Simulation summary

compound  symmetry  theory  ΔHf [eV atom⁻¹]
BaBe₃O₄  P6₃22, no. 182  r²SCAN  -2.94
HgInGaSnP₄  I4̄, no. 82  HSEsol  -0.21
KVO₂(SO₄)·3H₂O  P2₁, no. 4  r²SCAN+rVV10  -1.60
ZrNbC2  P63/mmc  r²SCAN  -0.78
CoSbSe  Pmn2₁, no. 31  r²SCAN+rVV10  -0.33
SrTiN₂  P4/nmm, no. 129  r²SCAN  -1.61
KBa₇Hf₈N₁₆  P4mm, no. 99  r²SCAN  -1.49
NbSb₂ (niobium diantimonide)  C2/m, no. 12  GGA-PBEsol  -0.33
GdAg₈CuHg₁₄B₈Se₃₂  P4̄, no. 81  r²SCAN+rVV10  -0.22
Mg₃HgO₂F₄  C2/m, no. 12  HSE  -2.83
LiAg₃Se₂  P2₁, no. 4  r²SCAN+rVV10  -0.41
LiTl₅Ag₄S₁₀  C2/m, no. 12  r²SCAN+rVV10  -0.29
Mg₂Ga₂Se₅  P3̄m1, no. 164  r²SCAN+rVV10  -1.04
NaLi₅Ga₇AlSb₂Te₁₂  P1, no. 1  r²SCAN  -0.67
CdTa₂F₁₂  P1̄, no. 2  r²SCAN+rVV10  -3.33
Fe₂Ga(AsO₄)₃  C2, no. 5  HSE  -1.51